DFT results

r2SCAN+rVV10 predicts that the reaction GeH4(g) → GeH3* + H* (dissociative adsorption) at the two atoms of one dimer (bare Si and bare Si) on clean 2×1 surface of pseudomorphic Si0.25Ge0.75(001) with the Si in-plane lattice parameter (in-plane strain −3.0%) (2.36 nm² surface cell) (remark: one random arrangement of the alloy; other bonds change too; the saddle covers only part of the step) has a zero-point energy correction to the activation energy from the adsorbed state of -0.07 eV and a zero-point energy correction to the transition-state energy relative to the separated reactants of -0.04 eV. r2SCAN+rVV10 predicts that the etch step (*Si)2(*SiH)GeH + HF(g) → (*Si)2GeHF + *SiH2 (HF breaking the Ge-Si dimer bond) on Si0.5Ge0.5(100)-(2×1) with one H per dimer atom (four-coordinate germanium site, initial bond distances 1.54 Å to hydrogen and 2.40, 2.41 and 2.44 Å to silicon, 1.22 nm² cell) (remark: one random arrangement of the alloy) has a zero-point correction to the activation barrier from the adsorbed state of -0.07 eV, a zero-point energy correction to the transition-state energy, relative to the separated reactants of -0.02 eV, a zero-point correction to the adsorption energy before reaction of 0.04 eV and a zero-point energy correction to the reaction energy, from separated reactants to product of 0.02 eV. r2SCAN+rVV10 predicts that the etch step H2O2(g) → H2O (near the surface, with no covalent bond to it) + O (on the site's own Si and its neighbour Si), with the surface's Si-Si (the named bond) parted (the first reaction of H2O2 near the Si-Si chain bond of (*Si)(*SiH)SiF2; once the site has reacted with 1 HF) on slab of Si(110) whose top-layer atoms are each capped with one H (1.25 nm² surface cell) has a ZPE correction to the activation energy from the adsorbed state of -0.03 eV, a ZPE correction to the transition-state energy relative to the separated reactants of 0.01 eV, a ZPE correction to the reactant adsorption energy of 0.05 eV and a ZPE correction to the reaction energy (separated reactants → product) of 0.05 eV. r2SCAN+rVV10 gives the reaction C2H5* + H* → C2H6(g) (recombinative desorption) at two neighbouring top atoms (Ga-C2H5 and Ga-H) on H-terminated GaN(0001) apart from the reaction site (H-covered to 0.75 monolayer, 1.05 nm² periodic surface cell) a change in activation barrier due to zero-point energy of -0.08 eV and a ZPE correction to the reaction energy, with separated products as the final state of 0.03 eV. r2SCAN+rVV10 predicts that the etch step (*NH)2(*O)SiF + H2O(g) → (*NH)(*O)SiF(OH) + *NH2 (H2O breaking the Si-N back bond; NH in place of two of the site's O neighbours) on α-cristobalite SiO2(101) with 4.9 single silanols per nm² (1.63 nm² cell) has a zero-point correction to the activation barrier from the adsorbed state of -0.09 eV, a zero-point energy correction to the transition-state energy, relative to the separated reactants of 0.02 eV, a zero-point correction to the adsorption energy before reaction of 0.11 eV and a zero-point energy correction to the reaction energy, from separated reactants to product of 0.12 eV. r2SCAN+rVV10 predicts that the etch step (*N)HfF3 + H2O(g) → *NH + HfF3(OH)(g) (H2O breaking the last Hf-N back bond; once the site has reacted with 2 HF; Hf in place of the reacting Si atom; the site also has a dative bond to *NH2) on β-Si3N4(0001) with 6.0 NH2 and 6.0 NH per nm² (1.50 nm² cell) has a ZPE correction to the activation energy from the adsorbed state of -0.08 eV, a ZPE correction to the transition-state energy relative to the separated reactants of 0.02 eV, a ZPE correction to the reactant adsorption energy of 0.11 eV and a zero-point energy correction to the reaction energy from separated reactants to separated products of -0.02 eV. r2SCAN+rVV10 gives the etch step (*Ge)2(*GeH)GeF + HF(g) + NH3(g) → (*Ge)2GeF2 + *GeH2 + NH3(g) (HF breaking the Ge-Ge dimer bond, with NH3 as the proton's relay) on Ge(100)-(2×1), with one H on each dimer atom (1.28 nm² cell) a ZPE correction to the activation energy from the adsorbed state of 0.03 eV, a ZPE correction to the transition-state energy relative to the separated reactants of 0.17 eV, a zero-point vibrational energy (ZPVE) correction to the coadsorption energy of the two unreacted molecules of 0.15 eV and a zero-point energy correction to the reaction energy from separated reactants to separated products of 0.01 eV. r2SCAN+rVV10 predicts that the reaction GeH4(g) + Cl* → H* + GeH3Cl(g) (exchange with a surface group; the two bonds swap partners) at a surface Si atom on Cl-covered Si0.75Ge0.25(001)-2×1, strained to the lattice of Si (−1.0%) (2.36 nm² cell) (remark: one random arrangement of the alloy) has a zero-point energy correction to the activation energy from the adsorbed state of 0.00 eV, a zero-point energy correction to the transition-state energy relative to the separated reactants of 0.02 eV, a zero-point energy correction to the adsorption energy before reaction of 0.02 eV and a zero-point energy correction to the reaction energy from the separated reactants to the separated products of 0.03 eV.